Simulation summary

When the (010) AsGa₃P₂ surface in #9 (d_slab = 5.8 Å) is calculated with MACE-MPA-0 (machine-learned potential), the surface energy σ is 0.66 J/m². When the (010) surface of BeHgS2 in Pmn21 (15.3 Å film) is calculated with PET-MAD-S 1.6 (machine-learned potential), the surface energy σ is 0.33 J/m². We ran HSE on the (101) tetragonal rutile O₂V surface (d_slab = 7.2 Å) (remark: doubtful: it includes the strain energy of another functional's geometry) and found that its surface energy σ is 0.89 J/m². When the (101̄0) Al₃PdTa₂ surface in #194 (d_slab = 8.9 Å) is calculated with r²SCAN+SOC (remark: doubtful: it includes the strain energy of another functional's geometry), the surface energy σ is 2.27 J/m². When the (112̄0) CoCu₃Ni surface in #160 (d_slab = 6.2 Å) is calculated with EAM (force field), the surface energy σ is 1.88 J/m². When the (010) Bi₅InMg₆ surface in #2 (d_slab = 6.5 Å) is calculated with BEEF-vdW (remark: doubtful: it includes the strain energy of another functional's geometry), the surface energy σ is 0.47 J/m². When the (100) surface of Mn4CuO8 in C2/m (11.3 Å film) is calculated with GGA-PBEsol, the surface energy σ is 1.23 J/m². When the (112̄0) Ba₂IrNiZn₆ surface in #166 (d_slab = 13.2 Å) is calculated with PET-OMat-S (machine-learned potential), the surface energy σ is 0.76 J/m². We ran HISS on the (001) SSc₃Se₂ surface in #71 (d_slab = 5.7 Å) (remark: doubtful: it includes the strain energy of another functional's geometry) and found that its surface energy σ is 0.73 J/m². We ran rev-vdW-DF2 on the (010) PdPtSe₃Te surface in #7 (d_slab = 6.0 Å) (remark: doubtful: it includes the strain energy of another functional's geometry) and found that its surface energy σ is 0.70 J/m². When the (0001) Pd₃V surface in #194 (d_slab = 4.4 Å) is calculated with r²SCAN, the surface energy σ is 1.61 J/m². When the (100) surface of WCoPt2 in I4/mmm (5.7 Å film) is calculated with HSE (remark: doubtful: it includes the strain energy of another functional's geometry), the surface energy σ is 2.33 J/m². We ran GGA-PBEsol on the (001) Co₄Pt₃ surface in #139 (d_slab = 12.5 Å) and found that its surface energy σ is 2.00 J/m². When the (112̄0) NbNi₂TiZn₂ surface in #164 (d_slab = 8.5 Å) is calculated with r²SCAN+rVV10, the surface energy σ is 2.59 J/m². When the (110) N₂ScY surface in #141 (d_slab = 9.9 Å) is calculated with HSE, the surface energy σ is 2.28 J/m². When the (010) Ba₂O₆SrW surface in #12 (d_slab = 9.0 Å) is calculated with PET-OMAD-S (machine-learned potential), the surface energy σ is 0.96 J/m². We ran HISS on the (100) surface of AgCu4Al2 in I4/mmm (4.5 Å film) (remark: doubtful: it includes the strain energy of another functional's geometry) and found that its surface energy σ is 1.47 J/m². When the (010) CaCu₂Mg₅ surface in #71 (d_slab = 8.2 Å) is calculated with HSE (remark: doubtful: it includes the strain energy of another functional's geometry), the surface energy σ is 0.76 J/m². When the (001) Au₂I₄RbTl surface in #23 (d_slab = 8.7 Å) is calculated with HSE, the surface energy σ is 0.05 J/m². We ran r²SCAN on the (110) Heusler AlHfPd₂ surface in #225 (d_slab = 6.7 Å) and found that its surface energy σ is 1.57 J/m². When the (100) Hg₂In₂Sr surface in #139 (d_slab = 6.9 Å) is calculated with SCAN+rVV10 (remark: doubtful: it includes the strain energy of another functional's geometry), the surface energy σ is 0.81 J/m². When the (010) CTiV₂ surface in #63 (d_slab = 13.0 Å) is calculated with SevenNet-0 (machine-learned potential), the surface energy σ is 2.44 J/m². When the (101̄1) KO₃Ta surface in #148 (d_slab = 13.6 Å) is calculated with vdW-DF-C09 (remark: doubtful: it includes the strain energy of another functional's geometry), the surface energy σ is 0.75 J/m². When the (11-20) surface of Zr2TiVN4 in R3m (4.6 Å film) is calculated with HSE03 (remark: doubtful: it includes the strain energy of another functional's geometry), the surface energy σ is 2.61 J/m². When the (010) NiRu₄ surface in #71 (d_slab = 7.4 Å) is calculated with r²SCAN+rVV10, the surface energy σ is 3.49 J/m². We ran HSE03 on the (100) surface of TiV5 in Cmmm (10.8 Å film) (remark: doubtful: it includes the strain energy of another functional's geometry) and found that its surface energy σ is 2.47 J/m². When the (101) AlCa₄Sn₃ surface in #140 (d_slab = 8.0 Å) is calculated with DFT-LDA (remark: doubtful: it includes the strain energy of another functional's geometry), the surface energy σ is 0.91 J/m². When the (101) surface of Hf4GeSi in P4/mcc (4.1 Å film) is calculated with HSE (remark: doubtful: it includes the strain energy of another functional's geometry), the surface energy σ is 2.22 J/m². We ran GGA-PBEsol on the (110) N₂VZr₂ surface in #12 (d_slab = 4.1 Å) and found that its surface energy σ is 2.70 J/m². We ran GGA-PBEsol on the (10-10) surface of Y6Ga2Al in P-62m (6.7 Å film) and found that its surface energy σ is 1.15 J/m². When the (112̄0) ordered Cs₀.₅Rb₀.₅YSe₂ surface in #187 (d_slab = 10.4 Å) is calculated with mBEEF (remark: doubtful: it includes the strain energy of another functional's geometry), the surface energy σ is 0.49 J/m². When the (112̄0) BaCu₂Rh surface in #166 (d_slab = 8.5 Å) is calculated with PET-OMAD-S (machine-learned potential), the surface energy σ is 1.11 J/m².